DFT results

Compound, Symmetry, System, Theory, Remark, Classical capture barrier from the configuration-coordinate curves (hole capture at charge +4) [eV], Marcus capture barrier (hole capture at charge +4) [eV]
monoclinic HfO2, P21/c, "C on O's site, on the O site with 3 Hf neighbours at a mean 2.08 Å, net spin 1 μB at charge +5 and 0 μB at charge +4", r2SCAN, "it has rearranged away from the named sites; one charge is never the lowest (negative U); one vibration describes it poorly; the carrier changes its orbital on the way; the host also self-traps holes; from an extrapolated curve; such barriers missed their lab check, and real ones can be far lower", 1.73, 0.47